r2SCAN+rVV10 run on FeRuP3 (C2/m, #12) (remark: the magnetic order is undecided) finished: magnetic moment = 0.00 μB per atom